Computed values

compound	case	theory	remark	energy relative to the start at s = 0.06 Å [meV per 8-atom cell]	energy relative to the start at s = 0.16 Å [meV per 8-atom cell]	energy relative to the start at s = 0.25 Å [meV per 8-atom cell]	energy relative to the start at s = 0.38 Å [meV per 8-atom cell]	energy relative to the start at s = 0.48 Å [meV per 8-atom cell]
NbOI₂ monolayer (NbOI₂ structure type)	at +4% biaxial strain, uniform polarization reversal at fixed lattice, s is the path length over all atoms	r²SCAN+rVV10	not checked against measurements	8.0	97.4	170.8	51.6	16.9